| compound | space group | case | method | remark | result |
|---|---|---|---|---|---|
| U2PtC2 | I4/mmm | (110) surface, 7.4 Å film | DFT (PBEsol) | - | D(E) averaged from about 0.2 eV below to about 0.2 eV above EF 1.999 states/eV per atom; degree of spin polarisation around EF 70.62 %; highest spin moment of any atom 1.170 μ_B |
| rhombohedral NiCo2Fe2 | #160 | (11-20) slab, 3.7 Å film | AM05 | - | D(E) averaged from about 0.2 eV below to about 0.2 eV above EF 1.323 states/eV per atom; degree of spin polarisation around EF -68.81 %; highest spin moment of any atom 3.016 μ_B |
| YCo2Si2 | I4/mmm | (100) surface, 11.5 Å film | rev-vdW-DF2 | - | D(E) averaged from about 0.2 eV below to about 0.2 eV above EF 0.769 states/eV per atom |
| hexagonal Ga2Au2Sb | #194 | (0001) slab, 6.4 Å film | HSE06 hybrid DFT | - | D(E) averaged from about 0.2 eV below to about 0.2 eV above EF 0.322 states/eV per atom |
| trigonal Cu2AgSrSb2 | #164 | (10-10) slab, 7.6 Å film | HSE06 hybrid DFT | - | D(E) averaged from about 0.2 eV below to about 0.2 eV above EF 0.324 states/eV per atom |
| rhombohedral Sn2CuAu | #148 | (11-20) slab, 7.3 Å film | HSE06 hybrid DFT | doubtful | D(E) averaged from about 0.2 eV below to about 0.2 eV above EF 0.477 states/eV per atom |
| cubic SnNiPdZr | #216 | (110) slab, 9.1 Å film | r2SCAN meta-GGA | - | D(E) averaged from about 0.2 eV below to about 0.2 eV above EF 0.660 states/eV per atom |
| Au8Al | I4/mmm | - | DFT (PBEsol) | - | D(E) averaged from about 0.2 eV below to about 0.2 eV above EF 0.315 states/eV per atom |
| orthorhombic ZnSc3N | #63 | (110) slab, 12.5 Å film | r2SCAN meta-GGA | - | D(E) averaged from about 0.2 eV below to about 0.2 eV above EF 0.827 states/eV per atom |
| tetragonal ZnMn2Zr3 | #123 | (101) slab, 12.1 Å film | GAM | - | D(E) averaged from about 0.2 eV below to about 0.2 eV above EF 1.161 states/eV per atom; degree of spin polarisation around EF -20.41 %; highest spin moment of any atom 3.937 μ_B |
| Hf2ZnC | P63/mmc | (10-10) surface, 5.6 Å film | HSE06 hybrid DFT | - | D(E) averaged from about 0.2 eV below to about 0.2 eV above EF 0.599 states/eV per atom |
| orthorhombic Ni3V | #59 | (100) slab, 4.0 Å film | HSE12s | - | D(E) averaged from about 0.2 eV below to about 0.2 eV above EF 0.512 states/eV per atom |
| PdPt2NiGe2 | P3m1 | (11-20) surface, 4.0 Å film | HISS | - | D(E) averaged from about 0.2 eV below to about 0.2 eV above EF 0.245 states/eV per atom |
| Fe2Zr3Si4 | C2/m | - | DFT-LDA | - | D(E) averaged from about 0.2 eV below to about 0.2 eV above EF 0.526 states/eV per atom |
| cubic AgAuScY | #216 | - | HSE06 hybrid DFT | - | D(E) averaged from about 0.2 eV below to about 0.2 eV above EF 0.544 states/eV per atom; avg. Fermi velocity vF 5.742 10⁵ m/s |
| tetragonal NiPt2Co | #139 | (100) slab, 3.8 Å film | r2SCAN+rVV10 | - | D(E) averaged from about 0.2 eV below to about 0.2 eV above EF 0.954 states/eV per atom; degree of spin polarisation around EF -65.10 %; highest spin moment of any atom 2.305 μ_B |
| YHfCu4 | P4/mmm | (110) surface, 9.4 Å film | r2SCAN meta-GGA | - | D(E) averaged from about 0.2 eV below to about 0.2 eV above EF 0.596 states/eV per atom |
| orthorhombic Al2AuZr | #63 | (001) slab, 13.4 Å film | r2SCAN meta-GGA | - | D(E) averaged from about 0.2 eV below to about 0.2 eV above EF 0.645 states/eV per atom |
| orthorhombic Ni2RhNb | #59 | (001) slab, 4.6 Å film | HSE06 hybrid DFT | - | D(E) averaged from about 0.2 eV below to about 0.2 eV above EF 0.477 states/eV per atom |
| Zn2Ca2Sr | - | thin (100)-oriented layer, about 9 Å thick (on the ordered crystal's own axes) | r2SCAN meta-GGA | - | D(E) averaged from about 0.2 eV below to about 0.2 eV above EF 0.827 states/eV per atom |
| cubic PtIrSi | #216 | - | vdW-DF | - | D(E) averaged from about 0.2 eV below to about 0.2 eV above EF 0.304 states/eV per atom; avg. Fermi velocity vF 10.27 10⁵ m/s |
| Au2Zn3 | P-3m1 | (11-20) surface, 8.6 Å film | r2SCAN+D3(BJ) | doubtful | D(E) averaged from about 0.2 eV below to about 0.2 eV above EF 0.292 states/eV per atom |
| FePt4Ni3 | I4/mmm | (100) surface, 7.6 Å film | r2SCAN meta-GGA | - | D(E) averaged from about 0.2 eV below to about 0.2 eV above EF 0.896 states/eV per atom; degree of spin polarisation around EF -55.09 %; highest spin moment of any atom 3.544 μ_B |
| CrTi2MoN4 | P3m1 | (11-20) surface, 7.0 Å film | DFT-LDA | doubtful: the average over energy may be far from the value at the Fermi level itself, and can even change the other way | D(E) averaged from about 0.2 eV below to about 0.2 eV above EF 0.617 states/eV per atom |
| tetragonal PtFe8 | #139 | (100) slab, 4.3 Å film | r2SCAN+SOC | - | D(E) averaged from about 0.2 eV below to about 0.2 eV above EF 0.990 states/eV per atom; highest spin moment of any atom 3.125 μ_B; magnitude of the largest atomic orbital magnetic moment 0.073 μ_B |
| orthorhombic Zn2Au2Mg3 | #65 | (110) slab, 11.9 Å film | r2SCAN+SOC | - | D(E) averaged from about 0.2 eV below to about 0.2 eV above EF 0.341 states/eV per atom |
| orthorhombic Ga3ZnY4 | #44 | (100) slab, 7.9 Å film | DFT (PBEsol) | - | D(E) averaged from about 0.2 eV below to about 0.2 eV above EF 0.883 states/eV per atom |
| hexagonal Sn2Sc6Si | #189 | (10-10) slab, 13.3 Å film | r2SCAN meta-GGA | - | D(E) averaged from about 0.2 eV below to about 0.2 eV above EF 1.346 states/eV per atom |
| cubic InZnScMg | #216 | - | DFT (PBEsol) | - | D(E) averaged from about 0.2 eV below to about 0.2 eV above EF 0.360 states/eV per atom; avg. Fermi velocity vF 5.343 10⁵ m/s; shear modulus (VRH average) 34.27 GPa; E_Hill 87.56 GPa; elastic stiffness constant C11 90.38 GPa; elastic stiffness constant C12 53.16 GPa |
| rhombohedral CuAgCo2 | #166 | (11-20) slab, 3.9 Å film | DFT (PBEsol) | - | D(E) averaged from about 0.2 eV below to about 0.2 eV above EF 1.039 states/eV per atom; degree of spin polarisation around EF -70.19 %; highest spin moment of any atom 1.904 μ_B |
| tetragonal TaBa2O4 | #139 | (001) slab, 6.6 Å film | MGGAC | - | D(E) averaged from about 0.2 eV below to about 0.2 eV above EF 0.274 states/eV per atom |
| AgPd8Fe2 | - | thin (100)-oriented layer, about 13 Å thick (on the ordered crystal's own axes), with Ni for the outermost Fe | r2SCAN meta-GGA | - | D(E) averaged from about 0.2 eV below to about 0.2 eV above EF 0.678 states/eV per atom; degree of spin polarisation around EF -37.18 %; highest spin moment of any atom 3.553 μ_B |